First-principles data

DFT (r2SCAN) predicts that the rhombohedral Co2IrPt2 (0001) surface (R-3m, No. 166) (slab: large) has a r2SCAN-calculated oxygen adsorption energy ΔE_O of 2.36 eV. DFT (r2SCAN) predicts that the monoclinic Ca2Ta3N6 (001) surface (C2/m, No. 12) (slab: large) has a r2SCAN-calculated oxygen adsorption energy ΔE_O of -1.75 eV.